{"formula": "the gas-phase dissociation BCl(OH)2⁺ → B(OH)2⁺ + Cl", "xc": "ωB97M-V//ωB97X-D3(BJ)", "remark": "not checked against measurements", "energy change on dissociation at 0 K [eV]": 0.55}
{"formula": "the reactant complex of the gas-phase oxidative addition Rh(acac)(CO) + N2H4 → Rh(acac)(NH2)2(CO)", "case": "singlet; acac: acetylacetonate", "xc": "ωB97X-D3(BJ)", "N···N separation for the bond broken by the reaction [angstrom]": 1.46, "MBO(N–N), bond broken by the reaction": 1.05, "Rh–N bond length (shorter bond formed by the reaction) [angstrom]": 2.07, "bond order from Mayer analysis of the shorter Rh–N bond formed on going from reactants to products": 0.57, "internuclear distance R(Rh–N) for the longer bond formed on going from reactants to products [angstrom]": 2.99, "Mayer bond order (MBO) of the longer Rh–N bond made in the reaction": 0.04}
{"formula": "Ir atom inserted into amorphous Al2O3", "case": "Fermi level in the centre of the gap", "xc": "r2SCAN meta-GGA", "remark": "not checked against measurements; a learned potential made the glass", "most stable charge state [e]": 1}
{"formula": "beta-Si3N4", "case": "Au at the Si position (Au_Si), charge 0, spin 1/2, about C1 symmetry, nucleus: Au with 4 N at 1.95 to 2.14 Å, part of the defect, 2.14 Å from the atom with the most spin", "xc": "r2SCAN on HSE06 geometries", "remark": "transition-metal guests' couplings missed their lab check; the ground state is unsure; the orbital term is left out, and may be large", "¹⁹⁷Au isotropic hyperfine coupling constant [MHz]": -99.1, "dipolar part T of the ¹⁹⁷Au hyperfine coupling (A∥ = a_iso + 2T) [MHz]": 16.2}
{"formula": "pristine C54 TiSi2(001)", "case": "Cl atom (bonded to Ti of the surface; one of 2 alike) of reacted SiH2Cl2 (split into SiH2 (on Si and Ti) and 2 × Cl (on Ti)), θ = 0.64 nm⁻²", "xc": "r2SCAN ΔSCF on r2SCAN+rVV10 geometries", "remark": "its lab check passed, but had no case like this; the thin slab distorts; the surface is metastable, as it has a lower form; other products may be lower", "EB(Cl 2p3/2) (EF = 0, calibrated to one experimental line) [eV]": 197.99}
{"formula": "gas-phase dissociative electron attachment e⁻ + RuCp(SiH3)(CO)2 → RuCp(SiH3)(CO)⁻ (rearranged) + CO", "xc": "PBE0-D3(BJ)//ωB97X-D3(BJ)", "remark": "not checked against measurements", "thermodynamic threshold (T = 0 K) [eV]": 0.76}
{"formula": "InGaZnO4 quenched into the amorphous state at 3 K ps⁻¹", "case": "In atom (neighbours O at 2.08, 2.10, 2.13, 2.23 and 2.25 Å; nearest metal Ga at 3.21 Å; 2.32 Å from the defect) at an O vacancy (charge +1; the missing O was bonded to 3 In; nearest metals In at 1.8 Å, In at 2.3 Å, In at 2.4 Å, Ga at 2.9 Å and Ga at 3.5 Å)", "xc": "HSE06 on r2SCAN geometries", "remark": "a learned potential made the glass; it may ionize in a larger cell; this form is never the stable one in HSE06", "s-projected atomic spin population (PAW sphere) [electrons]": 0.012, "atomic p spin population (PAW sphere) [electrons]": 0.005, "on-site d spin population (PAW sphere) [electrons]": 0.004}
{"formula": "C-type Sc2O3", "case": "Cl interstitial (Cl_i)", "xc": "r2SCAN with HSE06 band edges", "remark": "a lower state may be missing; a further charge may be stable", "maximum stable charge state, q_max [e]": 3, "lowest stable charge state [e]": -1}
{"formula": "orthorhombic Zr2CuGe4", "sg": "Cmcm", "case": "DFT-r2SCAN optimised structure, c0 < a0 < b0", "xc": "HSE06 + Boltzmann transport with a constant mean free path", "remark": "the same calculation in r2SCAN missed its lab check; so anisotropic that a polycrystal's value can lie far from the mean", "ordinary Hall coefficient R0 at 295 K in a weak field parallel to a (negative for electron-like carriers) [×10⁻¹⁰ m³/C]": 10.9, "ordinary Hall coefficient R0 at 295 K in a weak field parallel to b (negative for electron-like carriers) [×10⁻¹⁰ m³/C]": 2.45, "RH (ordinary, B → 0, B ∥ c, T = 295 K, negative if electron-like) [×10⁻¹⁰ m³/C]": 12.1, "directionally averaged low-field Hall coefficient R0 at T = 295 K [×10⁻¹⁰ m³/C]": 8.48}
{"formula": "F-terminated m-HfO2(-111) (18.3 F nm⁻²)", "case": "ligand transfer F* + Hacac → acac* + HF, which hands acac to a top Hf atom (originally bonded to 5 F and 3 O), 1.31 nm² supercell", "xc": "r2SCAN+rVV10", "remark": "not checked against measurements; the starting site has a lower form; the surface is metastable, as it has a lower form", "ΔE_ads before reaction (negative if bound) [eV]": -1.44, "ΔE_rxn (separated reactants → separated products) [eV]": -0.54}
{"formula": "CH3CHCHC(CH3)O on Al-terminated RuAl(100)", "xc": "r2SCAN+rVV10//rev-vdW-DF2", "remark": "the same calculation in rev-vdW-DF2 missed its lab check on binding energies", "harmonic free energy of adsorption at 10 Pa and 200 °C [eV]": -1.24, "harmonic free energy of adsorption at 10 Pa and 300 °C [eV]": -0.94, "harmonic free energy of adsorption at 10 Pa and 400 °C [eV]": -0.64}
{"formula": "reaction Ir(cod)(Cp)* + O* → Ir(cyclo[CCHCHCHCH])(cod)* + OH* on Ir(211)", "case": "cod: 1,5-cyclooctadiene", "xc": "RPBE//rev-vdW-DF2", "ΔE‡ from the separately adsorbed reactants [eV]": 1.07}
{"formula": "wurtzite Al0.67Sc0.33N with Zn on 4.17% of the cation sites and Hf on 4.17% of the cation sites", "case": "stress-free, one quasi-random Al28Sc16Hf2Zn2N48 cell, single domain", "xc": "DFT-LDA", "remark": "the same calculation in r2SCAN+rVV10 missed its lab check", "piezoelectric modulus d33 [pm/V]": 50.9, "piezoelectric modulus d31 [pm/V]": -17.9, "piezoelectric modulus d15 [pm/V]": -2.5, "d33,f (clamped film, along c) [pm/V]": 19.36}
{"formula": "Mo(N(CH3)2)2 adsorbed on Mo(321)", "xc": "optB88-vdW//rev-vdW-DF2", "remark": "the same calculation in rev-vdW-DF2 missed its lab check", "ΔE_form (ref. Mo(s), CH4(g), NH3(g), H2(g)) [eV]": 1.22}
{"formula": "the gas-phase reaction Si(OMe)3(OEt) → Si(OMe)3 + OEt", "xc": "a collision-limit estimate on ωB97M-V//PBE0-D3(BJ)", "remark": "not checked against measurements", "log10 of an upper bound on the high-pressure rate constant in s⁻¹ at 200 °C": -37.2, "log10 of an upper bound on the high-pressure rate constant in s⁻¹ at 300 °C": -27.2, "log10 of an upper bound on the high-pressure rate constant in s⁻¹ at 400 °C": -20.1}
{"formula": "gaseous SiHBr2I", "case": "name: dibromoiodosilane", "xc": "ωB97X-D3(BJ)", "stockholder (Hirshfeld) charge on Si [e]": 0.25, "stockholder (Hirshfeld) charge on H [e]": -0.05, "net charge on each Br atom from Hirshfeld population analysis [e]": -0.08, "stockholder (Hirshfeld) charge on I [e]": -0.04}